Computed values

Calculations on Cs6HfS4 (space group No. 186) with r2SCAN+rVV10 yield a net magnetization of 0.0 μB per atom.
Calculations on interstitial H in RhGeTe3 (space group R-3) with HSE06 yield a (1+/0) defect level above the top of the valence band of 0.28 eV, a (1+/0) defect level below the bottom of the conduction band of 0.31 eV, a (0/1-) defect level above the top of the valence band of 0.36 eV and a (0/1-) defect level below the bottom of the conduction band of 0.23 eV.
Calculations on the 193Ir Mössbauer spectrum of HfIr2Pt (space group P4/mmm) with r2SCAN yield a QS(Ir) of 0.80 mm/s, an iridium electric field gradient (Vzz) of 5.11 ×10²¹ V/m² and an asymmetry parameter η of the Ir EFG tensor of 0.34.
Calculations on BaGeB2S6 (space group No. 1) with r2SCAN yield a Ba RMS displacement per axis at 298 K of 0.115 Å, a Ge RMS displacement per axis at 298 K of 0.083 Å, a B RMS displacement per axis at 298 K of 0.088 Å and a S RMS displacement per axis at 298 K of 0.089 Å.
Calculations on Cu2MgSiSeS3 (space group No. 8) with r2SCAN (remark: signs depend on the cell's orientation) yield an electro-optic coefficient r13 of -0.23 pm/V and an electro-optic coefficient r23 of 0.21 pm/V.
Calculations on Rh3AuAl4 (space group No. 123) with r2SCAN yield a gold electric field gradient (Vzz) of 7.29 ×10²¹ V/m², an asymmetry parameter η of the Au EFG tensor of 0.00, a magnitude of e²qQ/h at the Au site of 96.4 MHz and an Au NQR frequency ν_NQR (highest line) of 48.2 MHz.
Calculations on Sc2CuAu (space group No. 123) with r2SCAN yield a gold electric field gradient (Vzz) of 8.56 ×10²¹ V/m², an asymmetry parameter η of the Au EFG tensor of 0.00, a magnitude of e²qQ/h at the Au site of 113 MHz and an Au NQR frequency ν_NQR (highest line) of 56.6 MHz.
Calculations on gold-197 Mössbauer spectra of Ba7Pd4Au (space group No. 8) with r2SCAN yield a QS(Au) of 0.92 mm/s, a gold electric field gradient (Vzz) of 8.37 ×10²¹ V/m² and an asymmetry parameter η of the Au EFG tensor of 0.45.
With r2SCAN with spin–orbit coupling, we obtain for Sc2Co (space group I4/mcm) a magnetic anisotropy constant K of -0.25 MJ/m³ and a magnetocrystalline anisotropy energy of -0.086 meV per magnetic atom.
With r2SCAN, we obtain for vanadium monoxide (space group No. 59) a slowest spin-wave velocity vsw of 23 km s⁻¹.
With r2SCAN with HSE06 band edges, we obtain for Pm on Ba's site in BaGeF6 (space group R-3m) (in the growth that favours it most) a formation energy at the VBM for charge state +1 of -4.29 eV and a formation energy at the VBM for charge state -1 of 8.17 eV.
With r2SCAN with spin–orbit coupling, we obtain for Ba2MnSnO6 (space group Fm-3m) a Mn orbital moment for magnetization along the c axis of -0.018 Bohr magnetons and an orbital magnetic moment of manganese with spins along the a axis of -0.018 Bohr magnetons.